DFT results

We ran DFT-r2SCAN on the (101) surface of PdSn (space group Pnma) (ending in Pd over PdSn) and found that its mean of the two principal surface stresses (tension positive) is 0.7 N/m.
When D019 Co3Pt(10-10) (space group P63/mmc) (top layer Pt, then Co) is calculated with DFT-r2SCAN, the mean of the two principal surface stresses (tension positive) is 2.4 N/m.
When a zinc antisite on the sulfur site in cubic MgZn3S4 (space group P-43m) is calculated with DFT-HSE06, the transition level ε(−1/0) measured from the VBM is 3.21 eV and the transition level ε(−1/0) measured down from the CBM is 0.36 eV.
When orthorhombic Sr2PdCuGa4(010) (space group Amm2) (top layer Sr2PdCuGa4, then Sr2PdCuGa4) is calculated with DFT-r2SCAN, the WF is 3.91 eV.
We ran r2SCAN+rVV10 with HSE06 band edges on a zirconium substitutional on yttrium in orthorhombic SrY2S4 (space group Cmcm) (remark: further charges may be stable) and found that its number of unpaired electrons in the +1 charge state is 0.00 and its number of unpaired electrons in the 0 charge state is 1.
When La vacancy in La3CuSiSe7 (space group P63) is calculated with r2SCAN+rVV10 with HSE06 band edges (remark: further charges may be stable), the emission linewidth at 300 K for electron capture by the -2 charge state is 0.29 eV.
When Sn on Ga's site next to Zn on Ga's site in InGaZnO4 (space group P2/m) (an ordered alloy) is calculated with DFT-HSE06, the total magnetization for charge state q = +1 is 1 Bohr magnetons and the total magnetization for charge state q = 0 is 0 Bohr magnetons.
We ran r2SCAN+rVV10 with HSE06 band edges on an arsenic substitutional on selenium in orthorhombic KAuSe (space group Cmcm) and found that its number of unpaired electrons in the +1 charge state is 0.00, its number of unpaired electrons in the 0 charge state is 1 and its number of unpaired electrons in the -1 charge state is 0.00.
We ran DFT-r2SCAN on rhombohedral Hf5Al2C3(01-12) (space group R-3m) (top layer Al, then Hf, Hf, C and HfC) and found that its surface formation energy is 2.02 J m-2.
When hydrogen at an interstitial site in monoclinic RhAs2 (space group P21/c) is calculated with r2SCAN with HSE06 band edges (remark: further charges may be stable), the transition level ε(−1/+1) measured from the VBM is 0.69 eV and the transition level ε(−1/+1) measured down from the CBM is 0.04 eV.
When the (0001) surface of Ba3YIr2O9 (space group P63/mmc) (ending in half a plane of Y over BaO3) is calculated with DFT-r2SCAN, the surface formation energy is 1.53 J m-2.
When PbFCl-type LaSF(111) (top layer La, then S, from the bulk band edges) is calculated with DFT-HSE06, the conduction band minimum below the vacuum level is 2.60 eV.